First-principles data

K3InI4 [No. 139], +2% uniaxial strain parallel to [100]; LDA; atomic volume 40.1 A^3/atom
Cu3InRh2O6 [No. 12]; PBEsol; atomic volume 12.2 A^3/atom
rock-salt SnP [Fm-3m]; HSE06 (remark: doubtful); D(E) averaged from about 0.4 eV below to about 0.4 eV above E_F 0.256 states/eV per atom
ordered InAs0.2Sb0.8 [No. 82]; SevenNet-0 (machine-learned potential); atomic volume 35.0 A^3/atom
TaAu3 [No. 123]; r2SCAN; computed bandgap energy 0.00 eV
ordered In0.5Ga0.5S [No. 11], +2.4% biaxial (010) strain at constant perpendicular cell length; r2SCAN (remark: without LO-TO splitting); highest phonon wavenumber at q = 0 (without LO–TO splitting) 421 cm-1
Hf3S3SeTe2 [P31m], +3.38% shear strain between [11-20] and [0001]; optB88-vdW; energy relative to the unstrained structure 0.837 meV/atom; shear stress 0.294 GPa
Pb4Se2STe [No. 65]; r2SCAN-L (remark: doubtful); average electron effective mass 0.15 mₑ
Ta2Mo3VC3 [No. 156]; PBEsol; E_form -0.37 eV/atom
ZrZn5Ga [No. 123]; SevenNet-0 (machine-learned potential) (remark: doubtful: it relaxed to a cell whose proportions differ from the given one's by over 8%); incompressibility 79 GPa
VW2 [No. 139]; PBEsol; basal-plane resistivity due to electron-phonon scattering at room temperature 3.816 μΩ cm; phonon-limited resistivity along the c axis at room temperature 4.072 μΩ cm; electron-phonon coupling constant λ 0.186; electron MFP at room temperature 23.55 nm
NbWSe2Te2 [No. 156]; r2SCAN+rVV10; E_form -0.52 eV/atom